Calculated properties

Crystal & Space group & System & Theory & Remark & Result \\
\hline
magnesiocoulsonite (MgV$_{2}$O$_{4}$) & - & Cr$_\text{Mg}$, sublattice concentration 1/4 & DFT (LDA) & not the ground state & density of states within about 0.4 eV of the Fermi level 0.748 states/eV per atom; spin polarisation near the Fermi level 64.14 %; net spin moment of the cell 18.15 μB; largest spin moment on one atom 3.372 μB \\
Sr$_{2}$Ca$_{2}$Bi$_{2}$S & Fmmm, orthorhombic & - & hybrid DFT (HSE06) & - & computed band gap 1.20 eV \\
Nb$_{4}$NiGa & P4/mcc, tetragonal & Va$_\text{Ga}^{0}$, 24-atom simulation cell, with respect to the elemental phases & DFT (PBEsol) & - & defect formation energy 3.16 eV \\
NiCu3 & R-3m & (11-20) surface, 5.0 Å film & PET-OMat-S (machine-learned potential) & - & surface energy 1.91 J/m2 \\
Ba$_{2}$Ag$_{4}$InSn$_{3}$ & P$\bar{4}$m2, tetragonal & In$_\text{Ba}^{0}$, 30-atom simulation cell, with respect to the elemental phases & optB88-vdW & doubtful: it includes the strain energy of another functional's geometry & defect formation energy 2.60 eV \\
Fe3PdNi6 & P21/m & - & DFT (PBEsol) & without LO-TO splitting & top optical phonon 289 cm-1 \\
Co$_{4}$Pt$_{6}$Ni$_{2}$Cu$_{3}$Au & P1, triclinic & - & DFT (r2SCAN) & doubtful: it includes the strain energy of another functional's geometry & energy of formation -0.06 eV/atom \\
CV$_{2}$ & - & (110) thin film, thickness ~7 Å, Mo replacing the outermost V atoms & hybrid DFT (HSE06) & - & density of states within about 0.2 eV of the Fermi level 0.675 states/eV per atom \\